DFT results

According to LDA, an anatase-phase TiO2/GeO2 superlattice with (100) interfaces (3 and 1 cation planes in turn, stress-free) (remark: not checked against measurements) has an energy relative to 0.75 anatase TiO2 + 0.25 rutile GeO2 of 84.3 meV per formula unit.